Calculated properties

* AlH3Br_ads → AlH3_ads + Br_ads on aluminum-terminated Al3Ta(110): rev-vdW-DF2 Al-Br bond length in the transition state (breaking bond) 2.71 angstrom, transition-state imaginary-mode wavenumber with immobile slab atoms, sign dropped 167 cm-1, q_Bader(ads) at the TS -1.40 e, zero-point energy contribution to the forward activation barrier -0.02 eV